formula  symmetry  case  method  remark  density of states N(E) averaged over approximately E_F ± 0.2 eV [states/eV per atom]
Ir5Rh4  Immm  -  PBEsol  -  1.031
tetragonal Sn₂IrRhBa(100) surface  I4̄m2, tetragonal  6.7 Å thick film  r2SCAN+SOC  doubtful  0.480